Computed values

r²SCAN+U gives MnHP2O7 (space group P21/c) a total magnetic moment per atom of 0.00 μ_B/atom. r²SCAN predicts that Mn2 N1 Rh1 (space group No. 160) has a total magnetic moment per atom of 0.00 μ_B/atom.